{"compound": "a-InGaZnO4 at a low density of 4.75 g/cm³", "system": "O atom (neighbours Zn at 1.83 Å (which has 3 O), Ga at 1.88 Å (4 O), In at 2.08 Å (4 O); 3.21 Å from the defect) at an O vacancy (charge +2; the missing O was bonded to 2 In and 1 Zn; nearest metals Zn at 2.4 Å, Zn at 2.8 Å, In at 2.9 Å, Ga at 3.9 Å and Zn at 4.0 Å)", "method": "LAK on r2SCAN geometries", "remark": "such values missed their lab check; a learned potential made the glass; includes a lasting rearrangement of the glass", "quadrupole coupling C_Q of ¹⁷O [MHz]": 4.56, "field-gradient asymmetry η": 0.17}